DFT results

hexagonal Mg4IrNiIn2 (space group P-6m2) was studied in r²SCAN+SOC, where its DOS near E_F (about ±0.4 eV) equals 0.464 states/eV per atom. Within mBEEF, Al substituting for In in La4RhIn (space group C2/c) (1 in 4) is found to have a DOS near E_F (about ±0.4 eV) of 0.971 states/eV per atom. monoclinic Au4InSb (space group P2/c) was studied in SCAN+rVV10, where its DOS near E_F (about ±0.4 eV) equals 0.333 states/eV per atom. hexagonal Ta2W3C5 (space group P-6m2) was studied in HSE06, where its DOS near E_F (about ±0.4 eV) equals 0.326 states/eV per atom. Zirconium incorporated on the niobium sublattice (7-fold site) in orthorhombic Nb2B3 (space group Cmcm) (12.5% Zr-doped) was studied in HSEsol+SOC, where its DOS near E_F (about ±0.4 eV) equals 0.239 states/eV per atom. Within r2SCAN, a neutral gold-site vacancy in tetragonal Ti4AuAg (space group P4/mmm) (24-atom supercell) is found to have a DOS near E_F (about ±0.4 eV) of 0.764 states/eV per atom. Within r²SCAN+D3(BJ), a neutral arsenic-site vacancy in monoclinic As2Te5 (space group C2/m) (35-atom supercell) is found to have a DOS near E_F (about ±0.4 eV) of 0.312 states/eV per atom. Within PBEsol, triclinic Sc4VFe3O12 (space group P-1) is found to have a DOS near E_F (about ±0.4 eV) of 0.543 states/eV per atom, a spin polarisation of the electronic states near the Fermi level of -1.51 % and a highest spin magnetic moment among all atomic sites of 0.789 μB. Within WC, copper incorporated on the osmium sublattice in B2 OsSi (substituted fraction x = 1/16) is found to have a DOS near E_F (about ±0.4 eV) of 0.220 states/eV per atom. monoclinic Y6Cu6In2Ge (space group C2/m) was studied in r2SCAN, where its DOS near E_F (about ±0.4 eV) equals 0.629 states/eV per atom and its mixing energy relative to Y2Cu2Ge and Y2Cu2In in the Cmmm structure equals 7.132 meV/atom. Within r2SCAN, monoclinic Cu3AgHf2P4 (space group Cm) is found to have a DOS near E_F (about ±0.4 eV) of 0.126 states/eV per atom and a mixing energy relative to Cu2HfP2 and Ag2HfP2 in the P-3m1 structure of 37.31 meV/atom. Boron incorporated on the nitrogen sublattice (next to 3 Ta and 2 Y) in orthorhombic YTa2N4 (space group Cmcm) (substituted fraction x = 1/24) was studied in HSE06, where its DOS near E_F (about ±0.4 eV) equals 0.019 states/eV per atom. Gold incorporated on the rhodium sublattice in cubic Nb3Rh (space group Pm-3n) (6.25% Au-doped) was studied in v2-sregTM, where its DOS near E_F (about ±0.4 eV) equals 0.915 states/eV per atom. Within HSE06+D3(BJ), gallium incorporated on the platinum sublattice (site 1 of 2) in trigonal TiPt4Se10 (space group P-3m1) (substituted fraction x = 1/12) is found to have a DOS near E_F (about ±0.4 eV) of 0.153 states/eV per atom. Within r²SCAN+D3(BJ), monoclinic Ta2CSe2 (space group C2/m) is found to have a DOS near E_F (about ±0.4 eV) of 0.203 states/eV per atom. An ultrathin sheet of TiNiSnS3 was studied in optB86b-vdW, where its DOS near E_F (about ±0.4 eV) equals 0.369 states/eV per atom. Within PBEsol, cubic NbMnNiAl (space group F-43m) is found to have a DOS near E_F (about ±0.4 eV) of 0.833 states/eV per atom. Oxygen incorporated on the carbon sublattice in hexagonal Ta3CN2 (space group P-6m2) (substituted fraction x = 1/8) was studied in OFR2, where its DOS near E_F (about ±0.4 eV) equals 0.338 states/eV per atom. Lead incorporated on the magnesium sublattice in tetragonal Mg2YPd5 (space group I4/mmm) (substituted fraction x = 1/8) was studied in PBEsol, where its DOS near E_F (about ±0.4 eV) equals 0.337 states/eV per atom. Hf2Pt9In (space group P4/mmm) was studied in OFR2, where its DOS near E_F (about ±0.4 eV) equals 0.408 states/eV per atom. Chlorine incorporated on the sulfur sublattice (site 1 of 3) in monoclinic PdNb2S6 (space group C2/m) (8.33% Cl-doped) was studied in HSE06+D3(BJ), where its DOS near E_F (about ±0.4 eV) equals 0.146 states/eV per atom. A neutral yttrium-site vacancy in tetragonal Y2Ir4Ge3Si (space group P-4m2) (40-atom supercell) was studied in r2SCAN, where its DOS near E_F (about ±0.4 eV) equals 0.477 states/eV per atom. Within HSE06, RuPtNi2Si8 (space group P-1) is found to have a DOS near E_F (about ±0.4 eV) of 0.185 states/eV per atom. Within vdW-DF2, bismuth incorporated on the titanium sublattice in monoclinic ZrTiSe4 (space group P2/m) (substituted fraction x = 1/4) is found to have a DOS near E_F (about ±0.4 eV) of 0.282 states/eV per atom.